Calculated properties

At the WC level, a neutral Ti vacancy in TiZr2SiO8 (Cmm2) (48-atom cell, from the pure elements) (remark: doubtful: it includes the strain energy of another functional's geometry) shows a ΔEf of 14.88 eV.
According to r²SCAN, Cu4IrTa (F-43m) has an a of 6.704 Å, a mass per unit volume of 13.83 g/cc, an average nearest-neighbor distance of 2.502 Å and an average distance d_avg from Cu to the 6 nearest atoms of 2.370 Å.
At the PET-OMat-S+D3(BJ) (machine-learned potential) level, CuSc3 (Pnma) (remark: doubtful) shows a volume per atom of 19.8 Å3/atom.
At the r²SCAN+D3(BJ)-ATM level, a neutral Se-on-Ga antisite in In3GaTeSe3 (Pmn21) (32-atom cell) shows a calculated largest energy gap near the Fermi level of 0.578 eV and a calculated occupied-unoccupied gap of 0.578 eV.
At the SG4 level, InBi2Se4 (Pbam) shows a volume per atom of 26.3 Å3/atom.
According to GGA-PBEsol, Y replacing La (8-fold site) in La5Mg4Sr (P4/mmm) (1 in 20) has a ΔE_sub of 0.00 eV.
At the HSE12s level, GaZnIr2 (Fm-3m) (remark: doubtful) shows an electronic DOS in a window of about ±0.4 eV centered on the Fermi energy of 0.214 states/eV per atom.
At the r²SCAN+SOC level, Hf3S2Te4 (P3m1) (remark: doubtful) shows an electronic DOS in a window of about ±0.4 eV centered on the Fermi energy of 0.182 states/eV per atom.
At the r²SCAN+rVV10 level, a neutral Rb vacancy (site 3 of 3) in Rb3KCu2P2 (Pm) (32-atom cell) shows a max. atomic spin moment ms of 0.058 μ_B.
According to r²SCANh, a neutral Nb-on-K antisite defect in NbKO3 (Amm2) (30-atom cell) (remark: doubtful: the moment doesn't fit the electron count, so bands are partly filled on this k-mesh) has a calculated largest energy gap near the Fermi level of 2.046 eV, a calculated occupied-unoccupied gap of 0.000 eV, a net μ_spin per cell of 1.25 μ_B and a max. atomic spin moment ms of 0.453 μ_B.
At the r²SCAN+D3(BJ)-ATM level, a (11-20)-oriented ScYRb2S4 surface (P-3m1) (3.9 Å film) shows a γ_surf of 0.51 J/m².
According to r²SCAN, Fe replacing Ru in Pt3Ru3MoTa (P-6m2) (1 in 9) has a ΔE_sub of 0.47 eV.